Computed values

With r2SCAN, we obtain for Sc<sub>4</sub>Pd<sub>2</sub>AgZn intermetallic in R-3m, no. 166 an optical dielectric constant (real part, 633 nm) of -3.1 and an imaginary part of the dielectric function at 633 nm of 5.5. With r2SCAN, we obtain for CuZnSb in F-43m an optical dielectric constant (real part, 633 nm) of 19 and an imaginary part of the dielectric function at 633 nm of 22. Calculations on TiV<sub>2</sub>W intermetallic in P4/mmm, no. 123 with r2SCAN yield an optical dielectric constant (real part, 633 nm) of -0.23 and an imaginary part of the dielectric function at 633 nm of 20. Calculations on MoPt<sub>6</sub>Al intermetallic in P4/mmm, no. 123 with r2SCAN yield an optical dielectric constant (real part, 633 nm) of 9.1 and an imaginary part of the dielectric function at 633 nm of 38. With r2SCAN, we obtain for Zn<sub>2</sub>Ga<sub>5</sub>Al<sub>2</sub> intermetallic in P-1, no. 2 an optical dielectric constant (real part, 633 nm) of -41 and an imaginary part of the dielectric function at 633 nm of 36. Calculations on Pd<sub>3</sub>PtAl<sub>3</sub>Ge (palladium platinum aluminum germanide) in R3, no. 146 with r2SCAN yield an optical dielectric constant (real part, 633 nm) of 3.3 and an imaginary part of the dielectric function at 633 nm of 27. Calculations on Ir<sub>2</sub>PtZn<sub>4</sub> intermetallic in Cmmm, no. 65 with r2SCAN yield an optical dielectric constant (real part, 633 nm) of -3.1 and an imaginary part of the dielectric function at 633 nm of 14. Calculations on W<sub>2</sub>Co intermetallic in I4/mcm, no. 140 with r2SCAN yield an optical dielectric constant (real part, 633 nm) of 11 and an imaginary part of the dielectric function at 633 nm of 32. With r2SCAN, we obtain for NiGaAl<sub>4</sub> intermetallic in I4<sub>1</sub>/amd, no. 141 an optical dielectric constant (real part, 633 nm) of 18 and an imaginary part of the dielectric function at 633 nm of 14. With r2SCAN, we obtain for ScHf<sub>7</sub> intermetallic in Immm, no. 71 an optical dielectric constant (real part, 633 nm) of -1.1 and an imaginary part of the dielectric function at 633 nm of 23. With r2SCAN, we obtain for Sr<sub>3</sub>Al<sub>5</sub> intermetallic in P6<sub>3</sub>/mmc, no. 194 an optical dielectric constant (real part, 633 nm) of -0.49 and an imaginary part of the dielectric function at 633 nm of 22. Calculations on Rh4PdZn5 in P4/mmm with r2SCAN yield an optical dielectric constant (real part, 633 nm) of -1.3 and an imaginary part of the dielectric function at 633 nm of 15.